Formula & Space group & System & Theory & Remark & Result \\
\hline
ThCr2Si2-type Ni2LaAs2 & - & (001)-plane biaxial strain: +1.5%, cell clamped out of plane & DFT (PBEsol) & - & D(E) averaged from about 0.2 eV below to about 0.2 eV above E_F 0.443 states/eV per atom; elastic strain energy 6.412 meV atom⁻¹; direction-averaged in-plane stress σ_ip (positive for tension) 3.884 GPa \\
AgBaGe & P-6m2, No. 187 & - & DFT (PBEsol) & - & heat of formation -0.41 eV/atom \\
GaZr2C & R-3m, No. 166 & - & r2SCAN meta-GGA & - & ρ(300 K) 22.7 μΩ-cm \\
AuCa2O2Cl & R-3m, No. 166 & - & r2SCAN meta-GGA & - & calculated density 5.015 g/cm3; nearest-neighbor distance averaged over all atoms 2.257 Å; lattice constant a 3.771 Å; c-axis lattice parameter 27.79 Å; average nearest-neighbor distance at the 18-coordinate Cl site 3.386 Å \\
GaInBa6O10 & I-42m, No. 121 & under biaxial strain of +3% in the (001) plane & r2SCAN+D3(BJ) & - & D(E) averaged from about 0.4 eV below to about 0.4 eV above E_F 1.121 states/eV per atom; elastic strain energy 9.758 meV atom⁻¹; direction-averaged in-plane stress σ_ip (positive for tension) 2.800 GPa \\
Lu3LaN2Se2F2 & Cm, No. 8 & under biaxial strain of +1% in the (010) plane & HSE06 hybrid DFT & - & theoretical electronic band gap 2.38 eV \\
Ag3Rb3Sb2 & R-3m, No. 166 & - & OFR2 & - & CBM effective mass 0.32 m0 \\
Ti4CN2 & I-4m2, No. 119 & - & PET-MAD-S 1.6 (machine-learned potential) & without LO-TO splitting & ω_max(Γ) 642 cm-1 \\
zirconium germanate & I4_1/amd, No. 141 & (001)-plane biaxial strain: +1%, cell clamped out of plane & DFT (PBEsol) & - & elastic strain energy 3.061 meV atom⁻¹; direction-averaged in-plane stress σ_ip (positive for tension) 4.058 GPa \\
AlCu2BS4 & I-4, No. 82 & - & DFT (PBEsol) & without LO-TO splitting & ω_max(Γ) 619 cm-1 \\
Ni2GeSi & Pmc2_1, No. 26 & - & HSE12+SOC & - & V/N 12.4 Å³ per atom \\
IrScSi3 & I4mm, No. 107 & - & r2SCAN meta-GGA & - & heat of formation -0.66 eV/atom \\
Fr2AsOCl3F2 & Cm & - & r2SCAN meta-GGA & doubtful: two programs disagree under PBEsol & CBM effective mass 0.86 m0 \\
ZrTeHBr & R3m & - & r2SCAN+D3(BJ) & - & V/N 21.1 Å³ per atom \\
Cd2Al2Se3Te2 & P-3m1 & - & LDA+U & - & V/N 25.9 Å³ per atom \\
TaVIr6Al4 & I4/mmm & - & PET-MAD-S 1.6 (machine-learned potential) & - & transverse acoustic velocity v_T in polycrystalline form 2.913 km s⁻¹; Debye temperature from elastic constants 400.1 K \\